formula	space group	case	functional	remark	effective mass of electrons [mₑ]
Sc₂Sb₂Se₃Te₃	Cm	two-dimensional structure, 1 layer	rVV10	-	0.17
H₂AlCl₅	P1	-	LDA	-	0.55
K₂SbBr₅	C2	-	HISS	-	0.38
BaSr₂Si₃O₉	R3m	-	revTPSS	-	0.42
LiRhS₂	P-3m1	-	TASK	-	0.63
SbSeCl	P2₁/m	two-dimensional structure, 2 layers	PBEsol+D3(BJ)	-	0.25
ordered Hf₀.₂Zr₀.₈Se₂	C2/m	two-dimensional structure, 1 layer	r²SCAN+D3(BJ)-ATM	doubtful	0.41
ordered GaSe₀.₂₅S₀.₇₅	Cm	-	LDA	doubtful	0.37
ordered Hg₀.₂₅Zn₀.₇₅Te	Cm	-	r2SCAN	-	0.08
SrScCuSeTe₂	Cmcm	-	r2SCAN	-	0.54
Sc₂GeTe₄	I-4m2	-	r2SCAN	-	0.46
SbAs₃Se₆	Pmc2₁	-	SOGGA	-	0.24
WSSe	Pnnm	two-dimensional structure, 2 layers	mTASK	-	0.29
La₂PbSnO₆	R3	-	vdW-DF	doubtful	1.53
ordered HfS₀.₅Se₁.₅	P2₁/m	two-dimensional structure, 1 layer	HSE06+D3(BJ)	doubtful	0.36
TlHgInBr5Cl	P1	-	r2SCAN	-	0.80
CuHg₂AlS₄	I-4	-	HSEsol	-	0.15
ordered Hf₀.₈Zr₀.₂Se₂	C2/m	-	rev-vdW-DF2	doubtful	0.42
Au3Al3Se5S	Cm	-	HISS	doubtful	0.30
Al₄NP₃	R3m	-	optB88-vdW	-	0.20
MgTa2Se3S	Pmn21	-	r2SCAN	-	0.59
Si₂As₂O	Cmc2₁	-	LAK	-	0.45
In₄GaScN₆	Pmm2	-	r2SCAN	-	0.14
In5GaSe3S3	Cm	sheet, 1 layer	rev-vdW-DF2	-	0.20